Calculated properties

When an O atom (bonded to 1 Ga and 2 Zn; 3.79 Å from the defect) at interstitial H (charge +1; as a hydroxyl; nearest metals Ga at 2.4 Å, Zn at 2.5 Å, Zn at 2.7 Å, Zn at 2.7 Å and Zn at 3.2 Å) in low-density amorphous InGaZnO4 (4.75 g/cm³) is calculated with r2SCAN (remark: such values missed their lab check; a learned potential made the glass), the nuclear quadrupole coupling constant C_Q of ¹⁷O is 5.61 MHz and the electric-field-gradient (EFG) asymmetry η is 0.35.